Calculated properties

P63/mmc AgCoO2(10-10)/I-42d CuInS2(101) | r2SCAN+rVV10 | work of separation W_sep: 0.804 J/m^2 | minimum distance across the interface d_min: 2.15 Å | interface dipole potential step ΔV: -0.686 eV
Cmcm NiB(010)/P-62m TaN(10-10), lattice match 3 | r2SCAN+rVV10 | work of separation W_sep: 3.45 J/m^2 | minimum distance across the interface d_min: 2.01 Å | work function of the film minus that of the substrate: 0.525 eV
Fd-3m Si(111) on R-3m Ba3As2O8(0001) | r2SCAN+rVV10 | work of separation W_sep: 0.444 J/m^2 | minimum distance across the interface d_min: 3.07 Å | interface dipole potential step ΔV: 1.06 eV
Fm-3m Rb2Se(111)/P-3m1 CaMg2N2(0001) | r2SCAN+rVV10 | work of separation W_sep: 0.184 J/m^2 | minimum distance across the interface d_min: 3.16 Å | interface dipole potential step ΔV: -1.28 eV
Pm-3n Mo3Si(110)/Pnma Ca3SiO(100) | r2SCAN+rVV10 (remark: this method failed a lab check: work of separation) | work of separation W_sep: 2.28 J/m^2
I41/amd HfSiO4(101) on F-43m BP(110) | r2SCAN+rVV10 | work of separation W_sep: 0.818 J/m^2 | minimum distance across the interface d_min: 1.62 Å | interface dipole potential step ΔV: -2.11 eV
I4/mcm Ta2Si(211)/Pmn21 Cu2ZnSiS4(110) | r2SCAN+rVV10 (remark: this method failed a lab check: work of separation) | work of separation W_sep: 1.75 J/m^2
I4/mmm NbPd3(101)/P63/mcm Ti5Si3(10-11) | r2SCAN+rVV10 | work of separation W_sep: 4.29 J/m^2 | minimum distance across the interface d_min: 2.37 Å | work function of the film minus that of the substrate: 1.01 eV